| Compound | System | Functional | Remark | Result |
|---|---|---|---|---|
| gaseous AsMe2(OSiMe3) | name: dimethyl(trimethylsiloxy)arsine | PBE0-D3(BJ)//ωB97X-D3(BJ) | not checked against measurements; the ion is at best metastable | adiabatic EA with the anion optimized to a complex of weakly interacting fragments -0.29 eV; VDE (fragmented anion, loosely held together) 1.91 eV |
| gaseous MgPh | name: phenylmagnesium | ωB97M-V//ωB97X-D3(BJ) | not checked against measurements | adiabatic electron affinity EA_ad 1.18 eV |